Simulation summary

r2SCAN+rVV10 run on stannite Cu2HgSiTe4 (I-42m, #121) finished: r2SCAN Boltzmann-transport lattice thermal conductivity κl along the best-conducting direction at 300 K = 2.81 W/(m K)
r2SCAN+U run on MgNiAs2O7 (P21/c, #14), (001) face (remark: perhaps lowered by a distortion) finished: specific surface energy = 0.9 J/m2
DFT (r2SCAN) run on Ni2FeSbO6 (R3, #146) (remark: without scattering by spins) finished: κ_lat along the a axis at 300 K from the phonon Boltzmann equation in r2SCAN = 12.60 W/(m K), phonon thermal conductivity along b at 300 K from r²SCAN Boltzmann transport calculations = 12.60 W/(m K), c-axis phonon thermal conductivity κph at T = 300 K (Boltzmann transport equation, r²SCAN meta-GGA) = 12.38 W/(m K), κL (avg., isotopically pure, 300 K, r2SCAN-BTE) = 12.63 W/(m K), r2SCAN Boltzmann-transport lattice thermal conductivity κl along the best-conducting direction at 300 K = 12.60 W/(m K)
harmonic phonons in HSE06 (as a correction to r2SCAN's) run on alpha-LiAlO2 (R-3m), element: Li finished: 1D u_rms (Li, 0 K, HSE06) = 0.0847 Å, 1D u_rms (Li, 298 K, HSE06) = 0.108 Å
Boltzmann equation in r2SCAN+U+rVV10 run on Cu3MgV4O14 (P1) (remark: without scattering by spins) finished: smallest principal value of the r2SCAN+U+vdW lattice thermal conductivity tensor at 300 K = 0.73 W/(m K), lattice thermal conductivity anisotropy κ_max/κ_min at 300 K (r2SCAN+U, BTE) = 1.96, average lattice thermal conductivity at 300 K from the Boltzmann transport equation with r2SCAN+U = 1.17 W/(m K)
DFT (r2SCAN) run on Sc3O2N (Immm, #71) finished: G = 138 GPa, Young's modulus = 336 GPa
r2SCAN+rVV10 run on α-SrSiO3 (C2/c), (11-1) surface finished: specific surface energy = 1.0 J/m2
hybrid DFT (HSE06) run on ZnIn4P4S (R3m, #160) finished: calculated Eg (direct) = 1.38 eV
DFT (r2SCAN) run on CaPr2Cu4P4 (C2/m) finished: formation enthalpy = -0.9 eV atom⁻¹
hybrid DFT (HSE06) run on Ba2Sc2O5 (Ima2) finished: calculated Eg (direct) = 4.31 eV, crystallographic density Dx = 5.05 g/cc, energy above the convex hull of competing phases = 23 meV atom⁻¹
hybrid DFT (HSE06) run on YCrO4F (C2/m, #12) finished: calculated E_gap = 3.8 eV
r2SCAN+rVV10 run on Li2SiOS2 (Cmc21, #36), (510) face (remark: perhaps lowered by a distortion) finished: specific surface energy = 0.4 J/m2
hybrid DFT (HSE06) run on Ag2GeTeO6 (R3, #146) finished: calculated E_gap = 2.0 eV
DFT (r2SCAN) run on LiHfAu4 (C2/m, #12), (11-2) face finished: specific surface energy = 1.1 J/m2
r2SCAN+rVV10 run on CaCd2ZnSe4 (I-4, #82) finished: G = 11 GPa, Young's modulus = 31 GPa
DFT (r2SCAN) run on NbPd6In (P4/mmm, #123) finished: crystallographic density Dx = 11.19 g/cc, energy above the convex hull of competing phases = 51 meV atom⁻¹, cohesive energy per atom = 4.62 eV atom⁻¹, total density of states (TDOS) at EF = 0.30 per eV per atom